[LDA] MgHfF6 [Fm-3m]: VRH Poisson's ratio = 0.301, polycrystalline P-wave velocity = 5.802 km s⁻¹, polycrystalline transverse sound velocity = 3.094 km s⁻¹, Debye temperature ΘD from the average sound velocity = 416.2 K
[PBEsol] AuNi2 [No. 139]: VRH Poisson's ratio = 0.365, polycrystalline P-wave velocity = 4.506 km s⁻¹, polycrystalline transverse sound velocity = 2.076 km s⁻¹, Debye temperature ΘD from the average sound velocity = 298.8 K
[PBEsol] ScTiNi4 [F-43m]: VRH Poisson's ratio = 0.293, polycrystalline P-wave velocity = 6.416 km s⁻¹, polycrystalline transverse sound velocity = 3.469 km s⁻¹, Debye temperature ΘD from the average sound velocity = 495.0 K
[PBEsol] Zr6AuSn [No. 200]: VRH Poisson's ratio = 0.272, polycrystalline P-wave velocity = 4.900 km s⁻¹, polycrystalline transverse sound velocity = 2.740 km s⁻¹, Debye temperature ΘD from the average sound velocity = 330.3 K
[LDA] MgY3C [No. 221]: VRH Poisson's ratio = 0.257, polycrystalline P-wave velocity = 5.492 km s⁻¹, polycrystalline transverse sound velocity = 3.141 km s⁻¹, Debye temperature ΘD from the average sound velocity = 364.2 K
[PBEsol] NbWMo2 [No. 44]: VRH Poisson's ratio = 0.307, polycrystalline P-wave velocity = 5.884 km s⁻¹, polycrystalline transverse sound velocity = 3.107 km s⁻¹, Debye temperature ΘD from the average sound velocity = 411.4 K
[PBEsol] Ba2NiCu [No. 38]: VRH Poisson's ratio = 0.257, polycrystalline P-wave velocity = 2.334 km s⁻¹, polycrystalline transverse sound velocity = 1.335 km s⁻¹, Debye temperature ΘD from the average sound velocity = 144.1 K
[vdW-DF3-opt1] Au7Cu [No. 225]: VRH Poisson's ratio = 0.415, polycrystalline P-wave velocity = 3.369 km s⁻¹, polycrystalline transverse sound velocity = 1.286 km s⁻¹, Debye temperature ΘD from the average sound velocity = 169.9 K